Computed values

* Si(100)-(2×1):F with one F per dimer Si atom, one impact of a neutral 50 eV Ar atom, polar angle 75° from the surface normal, flight line 0.63 Å from F 1.5 Å over the top and 1.83 Å from F 1.5 Å over the top, slab temperature 0 K, depth = distance below the highest host atom, negative if above: r2SCAN molecular dynamics (remark: one trajectory, not a mean) nearest-neighbor distance of the projectile at t = 142.5 fs 4.08 Å